Calculated properties

| Compound | Symmetry | Functional | Volume [Å³ per atom] |
|---|---|---|---|
| SrPbH4 | P-6m2, no. 187 | PET-OMat-S (machine-learned potential) | 13.2 |
| SbScSeTe2 | R3m | PBE+D3(BJ) | 27.7 |